First-principles data

When a 1T-HfS<sub>2</sub>-monolayer-supported Co4 cluster (most favorable stacked or standing-up configuration) is calculated with r²SCAN+rVV10, the shortest Co-Co distance in the cluster is 2.33 Å, the shortest distance to a surface S atom is 2.15 Å, the Q<sub>Bader</sub> of the cluster is 0.97 e, the net Hirshfeld spin moment of the cluster is 6.5 μ_B and the adhesion energy from a single-point free-cluster reference at the supported geometry (positive if bound) is 5.97 eV. When Co_2 cluster on the clean ZrN(100) surface (energetically best arrangement flat on the substrate) is calculated with r²SCAN+rVV10, the shortest Co-Co distance in the cluster is 2.24 Å, the shortest distance to a surface N atom is 1.86 Å, the Q<sub>Bader</sub> of the cluster is -0.55 e, the net Hirshfeld spin moment of the cluster is 3.2 μ_B and the adhesion energy from a single-point free-cluster reference at the supported geometry (positive if bound) is 4.70 eV. When Co_2 cluster on the clean MgO(100) surface (most favorable stacked or standing-up configuration) is calculated with r²SCAN+rVV10, the shortest Co-Co distance in the cluster is 2.18 Å, the shortest distance to a surface O atom is 1.86 Å, the Q<sub>Bader</sub> of the cluster is -0.14 e, the net Hirshfeld spin moment of the cluster is 4.0 μ_B and the adhesion energy from a single-point free-cluster reference at the supported geometry (positive if bound) is 1.83 eV. We ran r²SCAN+rVV10 on a 1T-PtSe<sub>2</sub>-monolayer-supported Co2 cluster (energetically best arrangement flat on the substrate) and found that its shortest Co-Co distance in the cluster is 2.38 Å, its shortest distance to a surface Se atom is 2.36 Å, its Q<sub>Bader</sub> of the cluster is 0.82 e, its net Hirshfeld spin moment of the cluster is 3.8 μ_B and its adhesion energy from a single-point free-cluster reference at the supported geometry (positive if bound) is 2.99 eV. We ran r²SCAN+rVV10 on a 5-atom Co cluster on TiN(111) terminated by a complete NH layer at the positions of the next N layer (most favorable stacked or standing-up configuration) (remark: an idealized termination) and found that its shortest Co-Co distance in the cluster is 2.44 Å, its shortest distance to a surface N atom is 1.88 Å, its Q<sub>Bader</sub> of the cluster is 1.70 e, its net Hirshfeld spin moment of the cluster is 1.1 μ_B and its adhesion energy from a single-point free-cluster reference at the supported geometry (positive if bound) is 7.41 eV. We ran r²SCAN+rVV10 on a 6-atom Co cluster on α-cristobalite SiO2(101) with 4.9 Si-CH3 per nm² (lowest heaped or upright form) and found that its shortest Co-Co distance in the cluster is 2.25 Å, its shortest distance to a surface H atom is 1.95 Å, its Q<sub>Bader</sub> of the cluster is 0.11 e, its net Hirshfeld spin moment of the cluster is 13.7 μ_B and its adhesion energy from a single-point free-cluster reference at the supported geometry (positive if bound) is 0.78 eV. When Co_4 on clean Si(100)-p(2×2) with buckled dimers (energetically best arrangement flat on the substrate) is calculated with r²SCAN+rVV10 (remark: an atom lies within the surface; its magnetic state differs between methods; the flat form isn't level), the shortest Co-Co distance in the cluster is 2.40 Å, the shortest distance to a surface Si atom is 2.21 Å, the net Hirshfeld spin moment of the cluster is 5.5 μ_B and the adhesion energy from a single-point free-cluster reference at the supported geometry (positive if bound) is 11.16 eV. When a 4-atom Co cluster on bare WC(0001), ending in W (lowest heaped or upright form) is calculated with r²SCAN+rVV10, the shortest Co-Co distance in the cluster is 2.34 Å, the shortest distance to a surface W atom is 2.45 Å, the Q<sub>Bader</sub> of the cluster is -0.60 e, the net Hirshfeld spin moment of the cluster is 7.3 μ_B and the adhesion energy from a single-point free-cluster reference at the supported geometry (positive if bound) is 9.87 eV. When a 6-atom Co cluster on bare β-Mo2N(001) (lowest flat-lying form) is calculated with DFT (PBEsol) (remark: the flat form isn't level), the shortest Co-Co distance in the cluster is 2.22 Å, the shortest distance to a surface N atom is 1.79 Å, the Q<sub>Bader</sub> of the cluster is -0.93 e, the net Hirshfeld spin moment of the cluster is 6.9 μ_B and the adhesion energy from a single-point free-cluster reference at the supported geometry (positive if bound) is 15.23 eV. When a 4-atom Co cluster on bare monoclinic HfO2(-111) (lowest flat-lying form) is calculated with r²SCAN+rVV10, the shortest Co-Co distance in the cluster is 2.27 Å, the shortest distance to a surface O atom is 1.96 Å, the Q<sub>Bader</sub> of the cluster is 0.50 e, the net Hirshfeld spin moment of the cluster is 8.1 μ_B and the adhesion energy from a single-point free-cluster reference at the supported geometry (positive if bound) is 5.26 eV. When Co_4 cluster on the clean RuO<sub>2</sub>(110) surface (most favorable stacked or standing-up configuration) is calculated with DFT (PBEsol) (remark: the slab's magnetism may be an artefact), the shortest Co-Co distance in the cluster is 2.19 Å, the shortest distance to a surface O atom is 1.83 Å, the Q<sub>Bader</sub> of the cluster is 1.68 e, the net Hirshfeld spin moment of the cluster is 7.7 μ_B and the adhesion energy from a single-point free-cluster reference at the supported geometry (positive if bound) is 8.92 eV.